Calculated properties

formula	system	method	remark	defect segregation energy E_seg, referenced to the same defect in bulk silicon (negative if bound) [eV]
diffusion of the Ge interstitial or interstitialcy along the Σ5 (001) twist grain boundary in diamond-cubic Si	defect charge state 0	HSE06	not checked against measurements	-1.74